Computed values

LC-ωPBE-D3(BJ)/SMD//B3LYP-D4 predicts that the scission of the Si–Si bond in the Si native oxide model cluster SiH(OSiH3)(SiH3)-SiH3 by aqueous HF2⁻ (3 extra explicit H2O, [etchant] = 1 M, associative pathway) (remark: this method missed its lab check; rough, as its top isn't a saddle) has a Gibbs energy of activation at 25 °C taken as the largest increase from the reactants or any preceding minimum of 88.8 kJ mol⁻¹ and a log10 k (Eyring, per bond, k in s⁻¹, 25 °C, 1 M etchant) of -2.8.
PBE0-D3(BJ)/SMD//B3LYP-D4 predicts that the aqueous cleavage of the Si-O bond of Si(OH)2-O in the ring Si(OH)2O(Si(OH)2O) (a cluster model of strained SiO2) by acid hydrolysis with H3O⁺ (3 extra explicit H2O, [etchant] = 1 M, associative pathway) (remark: this method missed its lab check; the vibrations don't confirm a saddle; probably too high, as the hydronium must stay beside the bond) has a Gibbs energy of activation at 25 °C taken as the largest increase from the reactants or any preceding minimum of 45.3 kJ mol⁻¹ and a log10 k (Eyring, per bond, k in s⁻¹, 25 °C, 1 M etchant) of 4.9.
ωB97M-V/C-PCM//B3LYP-D4 gives Si–N bond cleavage in the silicon nitride cluster model SiF3-NHSiH3 by HF with acetic acid in aqueous solution (3 additional explicit water molecules, 1 M preassociated etchant, associative pathway) (remark: this method missed its lab check; ωB97M-V's Si-N barriers are far below those from measured etch rates) a Gibbs energy of activation at 25 °C taken as the largest increase from the reactants or any preceding minimum of 47.1 kJ mol⁻¹ and a common logarithm of the transition-state theory (TST) rate per bond per second with 1 molar pre-associated etchant at 25 °C of 4.5.
r2SCAN-D4/SMD//B3LYP-D4 gives the attack of H3PO4(aq) that breaks the Si–N bond of Si(OH)3-NH2 (a cluster representing silicon nitride) (3 extra explicit H2O, [etchant] = 1 M, associative pathway) (remark: this method missed its lab check; ωB97M-V's Si-N barriers are far below those from measured etch rates) a Gibbs energy of activation at 25 °C taken as the largest increase from the reactants or any preceding minimum of 25.5 kJ mol⁻¹ and a log10 k (Eyring, per bond, k in s⁻¹, 25 °C, 1 M etchant) of 8.3.
PBE0-D3(BJ)/SMD//B3LYP-D4 gives the aqueous cleavage of the Zn-O bond of Zn(OH)(H2O)2-OIn(OH)2(H2O) (a cluster model of an oxide of In, Ga, Zn or Sn, such as IGZO or ITO) by H2O2 (keeping its O-O bond) (3 further explicit waters, etchant at 1 mol/L, a path on which the metal first binds the new group) (remark: this method missed its lab check; the metal has fewer neighbors than in many solids, so may react far more easily than its film; the metal may hold too few waters; ωB97M-V's barriers on metals are below measured ones; forms with a further bridge, which can be much lower, were left out) a Gibbs energy of activation at 25 °C taken as the largest increase from the reactants or any preceding minimum of 36.5 kJ mol⁻¹ and a log10 k (Eyring, per bond, k in s⁻¹, 25 °C, 1 M etchant) of 6.4.
ωB97M-V/SMD//B3LYP-D4 predicts that hydrolysis of the Ge–Si bond in the SiGe cluster model GeH(GeH3)(SiH3)-SiH3 by H2O in aqueous solution (3 additional explicit water molecules, pure water, direct pathway without an adduct) (remark: this method missed its lab check; ωB97M-V's barriers for Ge and SiGe are far above those from measured etch rates) has a Gibbs energy of activation at 25 °C taken as the largest increase from the reactants or any preceding minimum of 196.2 kJ mol⁻¹ and a log10 of the Eyring rate constant per bond (s⁻¹) in pure water at 25 °C of -21.6.
PBE0-D3(BJ)/SMD//B3LYP-D4 gives the cleavage of the Y–O bond by aqueous HF2⁻ in the Y(OH)F(H2O)-OY(OH)2(H2O) cluster model of Y2O3 (microsolvated by 3 additional H2O, etchant at 1 M, associative route (new group binds the metal first), not the lowest identified) (remark: this method missed its lab check; the metal has fewer neighbors than in many solids, so may react far more easily than its film; the metal may hold too few waters; ωB97M-V's barriers on metals are below measured ones; forms with a further bridge, which can be much lower, were left out) a Gibbs energy of activation at 25 °C taken as the largest increase from the reactants or any preceding minimum of 40.0 kJ mol⁻¹.
r2SCAN-D4/SMD//B3LYP-D4 gives the aqueous cleavage of the Si-O bond of C8H24O4Si4 (SMILES C[Si]1(C)O[Si](C)(C)O[Si:1](C)(C)[O:2][Si](C)(C)O1, between its mapped atoms) by acid hydrolysis with H3O⁺ (3 extra explicit H2O, [etchant] = 1 M, associative pathway) (remark: this method missed its lab check; probably too high, as the hydronium must stay beside the bond) a Gibbs energy of activation at 25 °C taken as the largest increase from the reactants or any preceding minimum of 99.7 kJ mol⁻¹ and a log10 k (Eyring, per bond, k in s⁻¹, 25 °C, 1 M etchant) of -4.7.
ωB97M-V/SMD//B3LYP-D4 gives the aqueous SiF3-OSi(OH)3 + HF + H3O⁺ reaction (Si–O cleavage, SiO2 cluster model) (3 additional explicit water molecules, 1 M preassociated etchant, associative pathway) (remark: this method missed its lab check) a Gibbs energy of activation at 25 °C taken as the largest increase from the reactants or any preceding minimum of 38.9 kJ mol⁻¹ and a common logarithm of the transition-state theory (TST) rate per bond per second with 1 molar pre-associated etchant at 25 °C of 6.0.
r2SCAN-D4/SMD//B3LYP-D4 predicts that the aqueous cleavage of the Si-O bond of SiH(OH)2-OSiH3 (a cluster model of hydrogen silsesquioxane) by H3PO4 (3 further explicit waters, etchant at 1 mol/L, associative path) (remark: this method missed its lab check) has a Gibbs energy of activation at 25 °C taken as the largest increase from the reactants or any preceding minimum of 66.6 kJ mol⁻¹ and a log10 k (Eyring, per bond, k in s⁻¹, 25 °C, 1 M etchant) of 1.1.
PBE0-D3(BJ)/SMD//B3LYP-D4 predicts that the Ti(OH)3-OSi(OH)3 + HF2⁻ reaction in water (Ti–O bond breaking, Ti silicate cluster model) (microsolvated by 3 additional H2O, etchant at 1 M, associative route (new group binds the metal first), not the lowest identified) (remark: this method missed its lab check; the metal has fewer neighbors than in many solids, so may react far more easily than its film; the metal may hold too few waters; ωB97M-V's barriers on metals are below measured ones; forms with a further bridge, which can be much lower, were left out) has a Gibbs energy of activation at 25 °C taken as the largest increase from the reactants or any preceding minimum of 49.8 kJ mol⁻¹.
LC-ωPBE-D3(BJ)/SMD//B3LYP-D4 predicts that the aqueous Ga(OH)2(H2O)-NHGa(OH)2(H2O) + HF reaction (Ga–N cleavage, GaN cluster model) (microsolvated by 3 extra waters, 1 mol/L etchant, metal binds the entering ligand first) (remark: this method missed its lab check; the metal has fewer neighbors than in many solids, so may react far more easily than its film; the metal may hold too few waters; ωB97M-V's barriers on metals are below measured ones; forms with a further bridge, which can be much lower, were left out) has a Gibbs energy of activation at 25 °C taken as the largest increase from the reactants or any preceding minimum of 52.2 kJ mol⁻¹ and a log10 k (Eyring, per bond, k in s⁻¹, 25 °C, 1 M etchant) of 3.7.
PBE0-D3(BJ)/SMD//B3LYP-D4 gives the aqueous oxidation of the Si-H bond of Si(OSiH3)3-H (a cluster model of silicon's native oxide) by ClO⁻ (3 further explicit waters, etchant at 1 mol/L, multistep oxidation) (remark: this method missed its lab check) a Gibbs energy of activation at 25 °C taken as the largest increase from the reactants or any preceding minimum of 58.3 kJ mol⁻¹ and a log10 k (Eyring, per bond, k in s⁻¹, 25 °C, 1 M etchant) of 2.6.
PBE0-D3(BJ)/SMD//B3LYP-D4 gives the aqueous cleavage of the Si-H bond of Si(SiH3)(PH2)(OH)-H (a cluster model of silicon with phosphorus) by HF2⁻ (3 extra explicit H2O, [etchant] = 1 M, associative pathway) (remark: this method missed its lab check) a Gibbs energy of activation at 25 °C taken as the largest increase from the reactants or any preceding minimum of 56.3 kJ mol⁻¹ and a log10 k (Eyring, per bond, k in s⁻¹, 25 °C, 1 M etchant) of 2.9.
r2SCAN-D4/SMD//B3LYP-D4 predicts that the aqueous cleavage of the Ga-As bond of Ga(OH)2(H2O)-AsH2 (a cluster model of GaAs) by HF2⁻ (3 further explicit waters, etchant at 1 mol/L, a path on which the metal first binds the new group) (remark: this method missed its lab check; the metal has fewer neighbors than in many solids, so may react far more easily than its film; the metal may hold too few waters; ωB97M-V's barriers on metals are below measured ones) has an activation free energy at 25 °C (largest rise from the reactants or any earlier minimum, on or off the pathway) of 80.0 kJ mol⁻¹ and a log10 k (Eyring, per bond, k in s⁻¹, 25 °C, 1 M etchant) of -1.2.
LC-ωPBE-D3(BJ)/SMD//B3LYP-D4 gives the cleavage of the Si–O bond by aqueous H2F3⁻ in the Si(OSiH3)F2-OSiH3 cluster model of SiO2 (3 additional explicit water molecules, 1 M etchant, associative pathway, not the lowest path found) (remark: this method missed its lab check) a Gibbs energy of activation at 25 °C taken as the largest increase from the reactants or any preceding minimum of 42.4 kJ mol⁻¹.